Calculated properties

At the r²SCAN level, La7Pt5Ag in Cmcm shows an electrons per atom (filled shells, La 5d) of 2.0, a band centre from the Fermi level (filled shells, La 5d) of -2.55 eV, an electrons per atom (filled shells, La 4f) of 0.2, a band centre from the Fermi level (filled shells, La 4f) of -2.57 eV, an electrons per atom (filled shells, Pt 5d) of 8.9 and a band centre from the Fermi level (filled shells, Pt 5d) of -3.68 eV.
According to r²SCAN, Sc2Rh5Ga in Pbam has an interband ε2 (0.5 eV) of 116, an interband ε2 (0.75 eV) of 73, an interband ε2 (1 eV) of 44, an interband ε2 (1.25 eV) of 26, an interband ε2 (1.5 eV) of 20 and an interband ε2 (2 eV) of 17.
According to r2SCAN+SOC, TlAuCl3 in C2/m has a valence spin splitting of 0.00 meV, a valence spin splitting coefficient α of 0.00 eV Å, a conduction spin splitting of 0.00 meV and a conduction spin splitting coefficient α of 0.00 eV Å.
At the r²SCAN level, Mg3Ga2Cr12Se24 in I-4m2 shows a mean Bader basin volume (Mg) of 6.8 Å³, a mean Bader basin volume (Ga) of 15.5 Å³, a mean Bader basin volume (Cr) of 10.8 Å³ and a mean Bader basin volume (Se) of 29.9 Å³.
At the r²SCAN level, La2Th in I4/mmm shows an interband ε2 (3 eV) of 10 and an interband ε2 (5 eV) of 3.7.
At the r²SCAN level, Hf5AlPb2 in I4/mcm shows an absorption of a small sphere in water (400 to 700 nm) of 15 μm²/μm³ and an absorption of a small sphere in water (700 to 1350 nm) of 5.9 μm²/μm³.
At the r2SCAN+U level, FeAsO4 in P-1 shows a hole mass (at 3° from c) of 4.2 m_e, a hole mass (at 17° from the normal to the bc plane) of 10 m_e and a hole mass (at 20° from [110]) of 19 m_e.
Experimentally, Fe3O3(PO4) (R3m) has a density of 4.06 g/cm³ (single crystal, 298 K, X-ray diffraction). According to r2SCAN+U, grattarolaite (Fe3O3(PO4)) has a shear modulus of 53.8 GPa, a Young's modulus of 145 GPa, a Poisson ratio of 0.34, a density of 4.03 g/cm³, a hydrostatic bulk modulus of 153 GPa and a universal anisotropy index of 0.29.
According to r2SCAN+rVV10, Cs4H2IBr in P2/m has an electron density of states mass of 0.53 m_e, an effective density of conduction states at 300 K of 9.8e+18 per cm³, a distance to the next conduction band of 0.26 eV, a hole mass of 13 m_e, a hole density of states mass of 7.9 m_e and an effective density of valence states at 300 K of 5.6e+20 per cm³.
According to r²SCAN, Pt2Ag6Au in C2/m has a states at the Fermi level of 0.27 per eV per atom.
According to r²SCAN, Sc2Ir5InSi2 in P4/mbm (remark: metallic, and in good metals electrons carry most of the heat) has a bulk over shear modulus of 1.97, a longitudinal sound speed of 5.22 km/s, a transverse sound speed of 2.87 km/s, a mean sound speed of 3.20 km/s, a Debye temperature of 380 K and a minimum lattice thermal conductivity of 0.97 W/(m K).
At the r²SCAN level, Sc3Pd12Bi in P4/mmm shows a unscreened plasma energy of free electrons of 3.16 eV, a least unscreened plasma energy over polarisations of 2.66 eV, a lowest plasmon of 9.10 eV, a sunlight absorbed by an opaque piece of 43 %, a daylight through a 10 nm film of 13 % and a width of hyperbolic range of 0.00 eV.
At the r²SCAN level, SrRhZnIn in R3m shows a plasma frequency of 3.82 eV, a rms Fermi velocity of 4.03 ×10⁵ m/s, a resistivity times mean free path of 18.0 ×10⁻¹⁶ Ω m², a lowest plasma frequency of 1.65 eV, a highest plasma frequency of 4.53 eV and a resistivity times mean free path along best axis of 13.8 ×10⁻¹⁶ Ω m².
According to r2SCAN+U shifted to the HSE06 gap, BaDy2CoO5 in Immm has a refractive index at long wavelengths of 2.03, an electronic permittivity of 4.13, a refractive index at 589 nm of 2.08, a birefringence at long wavelengths of 0.022, a birefringence at 589 nm of 0.027 and a Abbe number of 34.
According to r²SCAN, the Mössbauer signal from 237Np nuclei in LiNpRh2 in P4/mmm has an isomer shift against NpAl2 (Np) of -38 mm/s.
At the r²SCAN level, LaNi2Zn9 in I41/amd shows a field gradient Vzz (La) of -1.08 ×10²¹ V/m², a field gradient's asymmetry (La) of 0.00, a quadrupole coupling size (La) of 5.36 MHz, a highest NQR line (La) of 1.15 MHz, a field gradient Vzz (Ni) of 2.32 ×10²¹ V/m² and a field gradient's asymmetry (Ni) of 0.01.
According to r²SCAN, Zr2CuAu in P4mm has a permittivity at 633 nm (ε1) of 10 and a permittivity at 633 nm (ε2) of 25.
At the r2SCAN+U+rVV10 level, CsScVBr6 in P312 shows a magnetisation of 0.11 T.
At the r²SCAN level, PrLuO3 perovskite shows a mean electron mass of 1.80 electron masses.
According to r²SCAN, TmCu2Ge2 in I4/mmm has a states at the Fermi level per eV per atom of its element (Tm 5d) of 0.34, a states at the Fermi level per eV per atom of its element (Cu 3d) of 0.071, a states at the Fermi level per eV per atom of its element (Ge 4s) of 0.015 and a states at the Fermi level per eV per atom of its element (Ge 4p) of 0.19.
At the r2SCAN+rVV10 level, C14H9CuN6S in Ama2 shows a mean Bader charge (Cu) of 0.79 e, a mean Bader charge (C) of 0.43 e, a mean Bader charge (N) of -1.30 e, a mean Bader charge (H) of 0.09 e and a mean Bader charge (S) of 0.14 e.
At the r2SCAN+U level, CsTlPu2Cl8 in P2/m shows a largest spin moment within a sphere of 4.69 μB.
At the r2SCAN+rVV10 level, Hg2Tl2Te in R-3m shows a states at Fermi level with spin-orbit coupling of 0.07 per eV per atom.
At the r²SCAN level, DyHg2 in P6/mmm shows a site moments without 4f moments (Dy) of 0.12 μB.